1. *CH3OH → *CH2OH + *H on Rh(111) predosed with chlorine to 6.0 atoms nm⁻², lateral cell area: 1.01 nm²: harmonic transition-state theory on rev-vdW-DF2 (remark: this method missed its lab check on clean surfaces' barriers) log₁₀ of the forward rate constant kf (s⁻¹) at 200 °C 5.3, log₁₀ of the forward rate constant kf (s⁻¹) at 300 °C 6.5, log₁₀ of the forward rate constant kf (s⁻¹) at 400 °C 7.4, log10 of the reverse rate constant in s⁻¹ at 300 °C, per site at unit coverages 7.9
2. wurtzite ZnO with Li on 16.7% of the cation sites and Al on 16.7% of the cation sites, stress-free, one quasi-random Zn32Li8Al8O48 cell: r²SCAN (remark: not checked against measurements) longitudinal sound velocity v33^D 6.40 km s⁻¹
3. SnS-type SnTe monolayer, +4% strain in the ZZ direction, AC lattice constant fixed, relaxed from a polar geometry: r²SCAN+rVV10 (remark: not checked against measurements; another form is lower than the polar one) E_VBM − E_vac (top-side vacuum, k at 0.80 of Γ→Y) -4.599 eV, conduction band minimum relative to the vacuum above (at 0.80 of the way from Γ to X) -3.551 eV
4. substitutional Cu at the Co site 1.9 Å below the Co/Si-terminated CoSi2(110) surface: r²SCAN+rVV10 on rescaled rev-vdW-DF2 geometries (remark: the same calculation in rev-vdW-DF2 missed its lab check on pure metals) E_f(Cu_Co) vs. solid Cu and FM bulk Co 1.14 eV, segregation energy relative to the equivalent site 3.8 Å below the surface (negative if this site is favored) -0.10 eV
5. anatase TiO2 [I41/amd], Co on Ti's site, in its lowest form at each charge: r²SCAN (remark: the supercell may bias an open shell's anisotropy; not checked against measurements) lowest principal elastic dipole moment at charge -2 and EF = Ev (positive sign: defect expands the lattice) 0.3 eV, intermediate principal value of the force dipole tensor (elastic dipole, positive for dilation of the crystal) in the -2 charge state, EF at the valence band top 8.1 eV, highest principal component of the elastic dipole tensor, P_max (charge state -2, Fermi level at the valence band maximum, positive for expansion of the host) 8.1 eV
6. monoclinic (P21/c) Hf0.5Zr0.5O2 with Ce on 6.25% of the cation sites, clamped to the polar phase's (111) plane at +1% biaxial strain, in its own lowest orientation, one quasi-random Hf15Zr15Ce2O64 cell: r²SCAN+rVV10 ρ 8.262 g/cm^3, effective polar optical phonon frequency 332 1/cm
7. a-InGaZnO (In:Ga:Zn = 1:1:4), O atom (bonded to 1 In, 1 Ga and 2 Zn; 2.62 Å from the defect) at interstitial H (charge -1; as a hydroxyl; nearest metals Zn at 2.3 Å, In at 2.6 Å, Ga at 2.7 Å, In at 2.8 Å and Ga at 2.8 Å): HSE06 on r²SCAN geometries (remark: such values missed their lab check; a learned potential made the glass; it may ionize in a larger cell; metals trap two of the electrons, and in HSE06 such forms are almost never as stable as charge +1) ¹⁷O quadrupolar coupling constant C_Q 2.28 MHz
8. rhodium silicide (RhSi) [Pnma]: PBEsol on rescaled r²SCAN geometries (remark: not checked against measurements) bulk ballistic conductance per unit area along [010] at room temperature 0.382 ×10¹⁵ S/m²
9. isolated Xe⁰–Ta⁰ atom pair, lowest state found, E(AB) − E(A) − E(B): scalar-relativistic ωB97M-V (remark: not checked against measurements; lacks spin-orbit coupling, which matters here) E_int at R = 2 Å 7.295 eV, E_int at R = 2.2 Å 3.420 eV, E_int at R = 2.4 Å 1.610 eV, E_int at R = 2.6 Å 0.786 eV, E_int at R = 2.8 Å 0.408 eV, E_int at R = 3 Å 0.219 eV
10. 3C-silver, hydrogen interstitial (H_i), in the lowest-energy configuration along its migration path: RPBE (remark: a rival form or path lies close; the same calculation in PBEsol missed its lab check) elastic dipole P, with Pij = P δij (positive for expansion of the host) 1.5 eV
11. Rb2Au3Tl [Pmma], relaxed using the r2SCAN functional, a the shortest axis and c the longest: r²SCAN + Boltzmann transport with a constant mean free path (remark: this method missed its lab check; the mean Hall coefficient's sign depends on the scattering that is assumed; the bands' parts of the mean Hall coefficient nearly cancel, so unequal scattering could change even its sign; so anisotropic that a polycrystal's value can lie far from the mean) weak-field ordinary Hall coefficient at 295 K with the magnetic field along the a axis -129 ×10⁻¹⁰ m³/C, low-field ordinary Hall constant at 295 K for a field applied along the b direction (positive if hole-like) 64.2 ×10⁻¹⁰ m³/C, normal Hall coefficient at 295 K in a weak magnetic field parallel to c (negative for n-type conduction) 35.4 ×10⁻¹⁰ m³/C, 295 K ordinary Hall coeff. (low field, avg. over directions, − for electrons, + for holes) -9.73 ×10⁻¹⁰ m³/C
12. alpha-gallium nitride, fluorine interstitial (F_i), net charge +1 e: r²SCAN (remark: such values missed their lab check, which had only other elements) Ga 2p initial-state CLS (binding-energy scale, perfect-crystal reference) of one atom at a distance of 3.4 Å from the defect centre 0.34 eV